DFT results

trigonal Zr₃C₂ in P3̄m1 by GGA-PBEsol → average volume per atom 15.3 A^3/atom